Computed values

Task: estimate the Stillinger-Weber (force field) result for CdHgSSe (P3m1) (-0.75% uniaxial strain along [11-20]) (remark: without LO-TO splitting).
Answer: highest-frequency Γ mode without LO–TO splitting 359 cm^-1

Q: What does PBEsol give for BeCd$_2$HgSe$_4$ (Pm) (remark: doubtful: it includes the strain energy of another functional's geometry)?
A: The ΔH$_f$ is -0.47 eV/atom.

Task: estimate the LDA result for ordered In$_{0.5}$Ga$_{0.5}$N (P$\bar{4}$m2) (+1.5% uniaxial strain along [001]) (remark: without LO-TO splitting).
Answer: highest-frequency Γ mode without LO–TO splitting 632 cm^-1

Q: What does PBE give for ordered PtSi$_{0.25}$Ge$_{0.75}$ (Pm) (+0.5% biaxial strain in the (100) plane)?
A: The DOS near E$_F$ (about ±0.2 eV) is 0.247 states/eV per atom.

Task: estimate the PBE result for Ga$_2$ScN$_3$ (P6$_3$mc) (+1.6% uniaxial strain along [11-20]).
Answer: volume per atom 12.8 A^3/atom

Q: What does rev-vdW-DF2 give for HfOs (Pm$\bar{3}$m) (-2% biaxial strain in the (111) plane)?
A: The lowest optical phonon frequency at Γ (imaginary shown as negative) is 151.9 cm^-1.

Q: What does PBE give for a 2D slab of ordered SnS$_{0.5}$Se$_{0.5}$ (+0.8% uniaxial strain in its plane, at right angles to a shortest lattice vector)?
A: The lateral strain ε$_{lat}$ (in-plane) is -0.314 %.

Task: estimate the r2SCAN result for Li2CrO4 (Cmcm) (remark: doubtful).
Answer: electron effective mass 2.28 mₑ

Q: What does WC give for niobium dioxide (Fm$\bar{3}$m) (at 6 GPa)?
A: The DOS near E$_F$ (about ±0.2 eV) is 1.164 states/eV per atom and the ⟨v$_F$⟩ is 1.920 10⁵ m/s.

In the lab, Si0.5Ge0.5 (alloy, amorphous) shows an optical gap of 1.45 eV (film, hydrogenated a-Si,Ge:H, about 50 at.% Ge, glow discharge, Tauc plot).
Task: estimate the HSE06@PBE result for ordered Si$_{0.5}$Ge$_{0.5}$ (Ama2) (+1% uniaxial strain along [010]).
Answer: calculated band gap 0.95 eV

Q: What does PET-OMAD-S (machine-learned potential) give for ZrTiSiGe (Pm)?
A: The Hill shear modulus is 81.14 GPa, the Hill-averaged Young's modulus is 202.2 GPa, the isotropic Poisson ratio (VRH) is 0.246, the isotropic aggregate V$_P$ is 6.317 km s⁻¹, the polycrystalline transverse sound velocity is 3.666 km s⁻¹ and the Debye temperature from elastic constants is 475.8 K.

Q: What does PBEsol give for ReRu (P3m1)?
A: The cell length a is 2.725 angstrom, the c is 21.65 angstrom, the density is 17.13 g/cm³, the average nearest-neighbor distance is 2.659 angstrom and the d$_{min}$(Ru–any atom) is 2.639 angstrom.

Q: What does PBEsol give for ordered Hg$_{0.2}$Cd$_{0.8}$S (R3m)?
A: The calculated band gap is 0.53 eV.

Q: What does RPBE give for ordered Hf$_{0.2}$Ti$_{0.8}$N (Immm) (at 4 GPa)?
A: The DOS near E$_F$ (about ±0.2 eV) is 0.406 states/eV per atom.

Q: What does MACE-MPA-0 (machine-learned potential) give for ordered Sn$_{1.5}$Ge$_{0.5}$C (P3m1)?
A: The Hill shear modulus is 22.10 GPa, the Hill-averaged Young's modulus is 60.77 GPa, the elastic stiffness coefficient c$_{11}$ is 117.6 GPa, the elastic stiffness coefficient c$_{12}$ is 62.09 GPa, the elastic stiffness coefficient c$_{13}$ is 66.21 GPa and the elastic stiffness coefficient c$_{33}$ is 106.8 GPa.

Task: estimate the PBE0@PBE result for K2CaC2O6 (R-3m).
Answer: calculated E$_g$^dir 7.296 eV